Simulation summary

| compound | symmetry | theory | result | expt. |
|---|---|---|---|---|
| U₃Ni₃Bi₄ | I-43d, no. 220 | r2SCAN | mass density 12.75 g/cm3; energy relative to competing phases -36 meV atom⁻¹; atomization energy per atom 4.30 eV atom⁻¹ | - |
| ScZr₁₇Cu₆Ga₂Si₂₈S₃ | Amm2, no. 38 | LDA | mass density 5.55 g/cm3; energy relative to competing phases 18 meV atom⁻¹; density of states at the Fermi level 0.22 per eV per atom | - |
| Y₇InN₇ | I4/mmm, no. 139 | r2SCAN | mass density 5.86 g/cm3; energy relative to competing phases 39 meV atom⁻¹; atomization energy per atom 6.11 eV atom⁻¹; density of states at the Fermi level 0.07 per eV per atom | - |
| Pb₂AlNbO₆ | Fm-3m, no. 225 | r2SCAN | mass density 8.66 g/cm3; atomization energy per atom 5.62 eV atom⁻¹ | - |
| rock-salt NbC | - | r2SCAN | mass density 7.74 g/cm3; energy relative to competing phases 5 meV atom⁻¹; atomization energy per atom 7.66 eV atom⁻¹; density of states at the Fermi level 0.35 per eV per atom | density 7.82 g/cm³ (cubic, 298 K), cohesive energy 1570 kJ/mol (B1) |
| pyrochlore Dy₂Hf₂O₇ | - | r2SCAN | mass density 9.26 g/cm3; energy relative to competing phases 34 meV atom⁻¹ | - |
| AgO₂ | Pa-3, no. 205 | r2SCAN | mass density 7.19 g/cm3; energy relative to competing phases 415 meV atom⁻¹; atomization energy per atom 2.55 eV atom⁻¹; density of states at the Fermi level 0.62 per eV per atom | - |
| YAg₄Sc₃S₈ | P3m1, no. 156 | r2SCAN | mass density 4.40 g/cm3; energy relative to competing phases 14 meV atom⁻¹; atomization energy per atom 4.65 eV atom⁻¹ | - |